1. RbBaTaS4 (Pnma): r²SCAN+rVV10 4p orbital population per Rb atom (occupied states) 6.0, VBM-referenced center of mass of the occupied Rb 4p partial DOS -10.07 eV, 5p orbital population per Ba atom (occupied states) 6.0, VBM-referenced center of mass of the occupied Ba 5p partial DOS -12.11 eV, 5d orbital population per Ta atom (occupied states) 3.7, 3p orbital population per S atom (occupied states) 4.8